1. Ca4Tl3Ge4 (C2/m): r2SCAN meta-GGA density 6.33 g/cm3, cohesion energy 3.21 eV/atom, electronic density of states at the Fermi level N(E_F) 0.351 per eV per atom
2. Sc2Zr3S7 (P-1): DFT (PBEsol) enthalpy of formation -1.8 eV/atom
3. Ag2ZnGeSe4 (I-4): HSE06 hybrid DFT calculated bandgap 1.3 eV
4. rutile VO2 (P42/mnm): r²SCAN+rVV10 density 4.75 g/cm3, cohesion energy 6.22 eV/atom, electronic density of states at the Fermi level N(E_F) 0.42 per eV per atom [measured: density 4.65 g/cm³ (tetragonal, theoretical density); VO2 (P21/c): cohesive energy 5.96 eV per atom (heats of formation)]